According to DFT (PBEsol), Ir₇Pt (Cmmm, orthorhombic) (under biaxial strain of +1.2% in the (010) plane) has an atomic volume of 14 Å3/atom.